DFT results

K4PbPu3O12 [Im-3m] / r2SCAN shifted to the HSE06 gap / long-wavelength index of refraction 2.35 / electronic part of the relative permittivity (εel) 5.52 / real refractive index (589 nm) 2.93 / direct absorption edge (α = 1 μm⁻¹) 2.22 eV / calculated excess of the optical onset over the energy gap 0.22 eV / direct absorption edge (α = 10 μm⁻¹) 2.25 eV
trigonal ordered In₀.₅Ga₀.₅Te₀.₅Se₀.₅ [No. 156] / r2SCAN+rVV10 shifted to the HSE06 gap / long-wavelength index of refraction 3.13 / electronic part of the relative permittivity (εel) 9.77 / real refractive index (589 nm) 3.40 / optical birefringence (λ → ∞) 0.338 / Δn(589 nm) 0.336 / direct absorption edge (α = 1 μm⁻¹) 0.56 eV
triclinic C₁₀H₁₂N₂O₁₁S₂U [No. 2] / r2SCAN+rVV10 shifted to the HSE06 gap / long-wavelength index of refraction 1.71 / electronic part of the relative permittivity (εel) 2.94 / real refractive index (589 nm) 1.75 / optical birefringence (λ → ∞) 0.190 / Δn(589 nm) 0.218 / Abbe number (νd) 30
tetragonal Fr₂AsBr₅ [No. 107] / r2SCAN+rVV10 shifted to the HSE06 gap / long-wavelength index of refraction 1.96 / electronic part of the relative permittivity (εel) 3.83 / real refractive index (589 nm) 2.05 / optical birefringence (λ → ∞) 0.196 / Δn(589 nm) 0.256 / Abbe number (νd) 13
GaAsO4 [Cmcm] / r2SCAN shifted to the HSE06 gap / long-wavelength index of refraction 1.83 / electronic part of the relative permittivity (εel) 3.35 / real refractive index (589 nm) 1.85 / optical birefringence (λ → ∞) 0.040 / Δn(589 nm) 0.037 / Abbe number (νd) 46
orthorhombic FeGeOSe [No. 29] / r2SCAN shifted to the HSE06 gap / long-wavelength index of refraction 2.55 / electronic part of the relative permittivity (εel) 6.53 / real refractive index (589 nm) 2.82 / optical birefringence (λ → ∞) 0.280 / Δn(589 nm) 0.442 / direct absorption edge (α = 1 μm⁻¹) 2.38 eV
orthorhombic Sn₂Tl₂CsCl₇ [No. 44] / r2SCAN+rVV10 shifted to the HSE06 gap / long-wavelength index of refraction 2.06 / electronic part of the relative permittivity (εel) 4.24 / real refractive index (589 nm) 2.21 / optical birefringence (λ → ∞) 0.117 / Δn(589 nm) 0.195 / Abbe number (νd) 7.1
Rb2CeP2S7 [C2] / r2SCAN+rVV10 shifted to the HSE06 gap / long-wavelength index of refraction 1.95 / electronic part of the relative permittivity (εel) 3.81 / real refractive index (589 nm) 1.99 / optical birefringence (λ → ∞) 0.093 / Δn(589 nm) 0.103 / Abbe number (νd) 32
LiCrSi2O6 [C2/c] / r2SCAN+U shifted to the HSE06 gap / long-wavelength index of refraction 1.73 / electronic part of the relative permittivity (εel) 2.99 / real refractive index (589 nm) 1.75 / optical birefringence (λ → ∞) 0.007 / Δn(589 nm) 0.008 / Abbe number (νd) 54
trigonal Cr₃TeI₇ [No. 156] / r2SCAN+U+rVV10 shifted to the HSE06 gap / long-wavelength index of refraction 2.69 / electronic part of the relative permittivity (εel) 7.25 / real refractive index (589 nm) 3.31 / optical birefringence (λ → ∞) 0.142 / Δn(589 nm) 0.066 / direct absorption edge (α = 1 μm⁻¹) 1.70 eV
monoclinic NpBi₂Na₃Se₆ [No. 12] / r2SCAN+rVV10 shifted to the HSE06 gap / long-wavelength index of refraction 2.73 / electronic part of the relative permittivity (εel) 7.46 / real refractive index (589 nm) 2.98 / optical birefringence (λ → ∞) 0.166 / Δn(589 nm) 0.223 / direct absorption edge (α = 1 μm⁻¹) 2.61 eV
triclinic Sn₅La₁₂S₂₈ [No. 1] / r2SCAN+rVV10 shifted to the HSE06 gap / long-wavelength index of refraction 2.56 / electronic part of the relative permittivity (εel) 6.56 / real refractive index (589 nm) 2.74 / optical birefringence (λ → ∞) 0.016 / Δn(589 nm) 0.024 / direct absorption edge (α = 1 μm⁻¹) 2.53 eV
AgRhF6 [P-1] / r2SCAN shifted to the HSE06 gap / long-wavelength index of refraction 2.74 / electronic part of the relative permittivity (εel) 7.49 / real refractive index (589 nm) 2.27 / optical birefringence (λ → ∞) 0.883 / Δn(589 nm) 1.691 / direct absorption edge (α = 1 μm⁻¹) 1.60 eV
monoclinic Be₃(AsO₄)₂·2H₂O [No. 15] / r2SCAN shifted to the HSE06 gap / long-wavelength index of refraction 1.61 / electronic part of the relative permittivity (εel) 2.59 / real refractive index (589 nm) 1.62 / optical birefringence (λ → ∞) 0.018 / Δn(589 nm) 0.018 / Abbe number (νd) 68
orthorhombic InBa₂SbSe₅ [No. 36] / r2SCAN+rVV10 shifted to the HSE06 gap / long-wavelength index of refraction 2.80 / electronic part of the relative permittivity (εel) 7.81 / real refractive index (589 nm) 3.26 / optical birefringence (λ → ∞) 0.244 / Δn(589 nm) 0.393 / direct absorption edge (α = 1 μm⁻¹) 2.21 eV
rhombohedral Co₂Ra₂CsF₉ [No. 160] / r2SCAN+U shifted to the HSE06 gap / long-wavelength index of refraction 1.59 / electronic part of the relative permittivity (εel) 2.54 / real refractive index (589 nm) 1.61 / optical birefringence (λ → ∞) 0.009 / Δn(589 nm) 0.010 / Abbe number (νd) 81